First-principles data

crystal  system  functional  normal component of the O kinetic energy after 70.17 fs [eV]
bare anatase TiO2(101)  recoil ejection of O from the surface, kick along the outward normal to the O atom, which has 2 O-Ti bonds to the surface and is outermost, 1.16 nm² cell at 0 K, one trajectory after a recoil of 9.947 eV  r2SCAN molecular dynamics  0.61